Calculated properties

We ran rev-vdW-DF2 on cleavage of hydrogen from surface-bound CH₃CCH₃, with CH₃CCH₂ and H both staying adsorbed, on Ni₂Al₃(101̄1) terminated by aluminum and found that its C–H distance in the transition state, breaking bond is 1.75 Å, its modulus of the imaginary harmonic frequency of the transition structure on a rigid slab is 733 cm^-1, its net Bader charge of the adsorbate at the transition state is -1.54 e and its ΔZPE‡ (forward) is -0.16 eV.